First-principles data

Calculations on gamma-Ge3N4 (space group Fd-3m) with PBE yield a mean electron effective mass of 0.18 m_e.
Calculations on Hf3ZrO8 (space group P-42m) (-1.5% biaxial strain in the (001) plane) with r2SCAN yield a mean electron effective mass of 1.01 m_e.
Calculations on ScAlO3 (space group Cm) with SCAN yield a mean electron effective mass of 0.88 m_e.
Calculations on Sn₆SiO₈ (space group P6₃mc, no. 186) with mBJ (remark: doubtful) yield a mean electron effective mass of 0.41 m_e.
Calculations on LiBS₂ (space group R3m, no. 160) (under 8 GPa pressure) with AM05 yield a mean electron effective mass of 0.42 m_e.
Calculations on La₂GeI₂ (space group R3̄m, no. 166) with LDA yield a mean electron effective mass of 0.33 m_e.
Calculations on Al2AsSb (space group P-4m2) with PBE yield a mean electron effective mass of 0.11 m_e.
Calculations on Ti₂La₃N₃O₄ (space group I4̄m2, no. 119) (-2% [110] uniaxial strain) with PBE yield a mean electron effective mass of 0.46 m_e.
Calculations on Ga₃Sc₂Y₃N₈ (space group Cm, no. 8) with LDA yield a mean electron effective mass of 0.87 m_e.
With r2SCAN+rVV10, we obtain for brucite MgH₂O₂ a mean electron effective mass of 0.45 m_e.
Measurements on unstrained TiO2 (anatase, I41/amd) find an electron mass of 1 m_e (approximate). Calculations on rutile (TiO₂) ((001) in-plane biaxial strain of +1.5%) with PBE (remark: doubtful) yield a mean electron effective mass of 0.86 m_e.
Calculations on Mo4S3Se4Te (space group P3m1) with GFN1-xTB (tight binding) (remark: doubtful: it relaxed to a cell whose proportions differ from the given one's by over 8%) yield a mean electron effective mass of 0.80 m_e.
Calculations on Pb₂CdMgO₄ (space group P4mm, no. 99) with r2SCAN+rVV10 yield a mean electron effective mass of 0.36 m_e.
With GFN1-xTB (tight binding), we obtain for Ge₅Si₉ (space group R3m, no. 160) (remark: doubtful: the gap is so narrow that the bands may be inverted) a mean electron effective mass of 0.33 m_e.
Calculations on Cd₅S₃SeTe (space group Imm2, no. 44) with LDA yield a mean electron effective mass of 0.06 m_e.
With PBEsol, we obtain for InScN₂ (space group Amm2, no. 38) a mean electron effective mass of 0.34 m_e.
Calculations on PbZrBa₂O₆ (space group Fm3̄m, no. 225) with PBEsol yield a mean electron effective mass of 0.37 m_e.
With r2SCAN, we obtain for In₂B₃N₃P₂ (space group Cm, no. 8) (under 5 GPa pressure) a mean electron effective mass of 0.51 m_e.
Calculations on AlIn₃O₆ (space group R3, no. 146) ((101̄0) in-plane biaxial strain of +2.4%) with PBE yield a mean electron effective mass of 0.18 m_e.
With PBEsol, we obtain for AlGaIn₂O₆ (space group R3, no. 146) ((0001) in-plane biaxial strain of +2%) a mean electron effective mass of 0.21 m_e.
Calculations on Al₃InO₆ (space group C2/m, no. 12) with vdW-DF2 yield a mean electron effective mass of 0.34 m_e.
With r2SCAN, we obtain for Sr3Ti2SnO9 (space group P4/mmm) (+4.5% biaxial strain in the (001) plane) a mean electron effective mass of 0.75 m_e.
Calculations on WMo₃S₈ (space group Pmm2, no. 25) ((010) in-plane biaxial strain of +0.8%) with rev-vdW-DF2 (remark: doubtful) yield a mean electron effective mass of 0.71 m_e.
Calculations on HgAlGaS4 (space group P2) with PBEsol yield a mean electron effective mass of 0.22 m_e.